Computed values

[PBEsol] hydroxylated α-cristobalite SiO2(101) (single silanols, 4.9 OH/nm²), band of the O-H stretch of OH bonded to Hf and Si (one mode per cell) at the reacting site before the step Hf-O-H* + InMe3 → Hf-O-InMe2* + CH4 (earlier: HfCl4 binds at O-H and loses Cl as HCl, then H2O replaces the grafted group's Cl with OH, releasing HCl (three times)), 1.6 nm² cell: avg. bond length (stretching bonds) = 0.982 Å